{"formula": "AlCr4", "sg": "I4/m, tetragonal", "xc": "DFT (r2SCAN)", "theoretical minimum direct energy gap [eV]": 0.40}